Simulation summary

crystal, space group, functional, remark, ΔE_f [eV/atom]
manganese ruthenium bismuth phosphide MnRuBi3P, #6, MACE-MPA-0 (machine-learned potential), not the ground state, 0.02
In4SnTe5, I4/mmm, mBEEF, doubtful: it includes the strain energy of another functional's geometry, -0.28